crystal & case & method & remark & average first-shell distance around magnesium [angstrom] & displacement of the Mg atom from its ideal lattice site [angstrom] & average distance from the original host atom to its nearest neighbors before substitution [angstrom] \\
\hline
InP (F-43m) with Mg replacing 1.56% of the In atoms (3.1×10²⁰ cm⁻³) & periodically repeated neutral dopants, r2SCAN+rVV10 lattice constants of the pristine host, site symmetry -43m & r2SCAN & not checked against measurements & 2.513 & 0.00 & 2.549 \\
InAs (F-43m) with Mg replacing 3.7% of the In atoms (6.6×10²⁰ cm⁻³) & periodically repeated neutral dopants, r2SCAN+rVV10 lattice constants of the pristine host, site symmetry -43m & r2SCAN & not checked against measurements & 2.583 & 0.00 & 2.634 \\